DFT results

formula  system  functional  remark  EB(Ru 3d5/2) (EF = 0, calibrated to one experimental line) [eV]  Ru 3d5/2 binding energy shift relative to the substrate peak [eV]  Ru 3d5/2 initial-state shift vs. the substrate line [eV]  final-state component of the Ru 3d5/2 CLS (referenced to the substrate line) [eV]
Ru(0001), with a quarter layer of O in hcp hollows (2×2)  surface Ru atom (bonded to 9 Ru, and to N of the adsorbate; 1.2 Å below the adsorbate-free surface's top heavy atom) beside intact adsorbed aniline, coverage 0.99 per nm²  r2SCAN ΔSCF on r2SCAN+rVV10 geometries  its lab check passed, but had no case like this  279.68  -0.31  -0.29  -0.02